Simulation summary

Cu4Ga4Si7P12S4 (space group P-4, tetragonal) by DFT-HSE06 => ΔHf -0.42 eV atom⁻¹